Simulation summary

Compound	Space group	Case	Theory	Remark	Surface energy [J/m2]
ZrNbFe4Sn2	P4/mmm	(111) surface	r²SCAN+rVV10	-	2.05
(211)-oriented KCu2F6 surface	Ima2, orthorhombic	-	r²SCAN+rVV10	perhaps lowered by a distortion	0.56
(210)-oriented BiFeO3 surface	P213, cubic	-	r²SCAN+U	-	0.72
(210)-oriented cubic perovskite KTaO3 surface	-	-	PBEsol	-	1.13
(010)-oriented LiGaSiSe4 surface	Pc, monoclinic	-	r²SCAN	-	0.40
(100)-oriented KFe2OF5 surface	P4/mmm, tetragonal	-	r²SCAN+U	-	0.56
(10-10)-oriented YFe3Co2 surface	P6/mmm, hexagonal	-	r²SCAN	-	1.94
BaCl2F7	P1	(001) surface	r²SCAN	-	0.18
(001)-oriented Hf2MnCo surface	P4/mmm, tetragonal	-	r²SCAN	-	2.39
(001)-oriented Pt2MoO7 surface	P21/c, monoclinic	-	PBEsol	-	0.76
(21-31)-oriented V3Co3GaGe2 surface	P-62m, hexagonal	-	r²SCAN	-	2.04
(114)-oriented Mn4Ir3Al surface	I-4m2, tetragonal	-	r²SCAN	-	1.90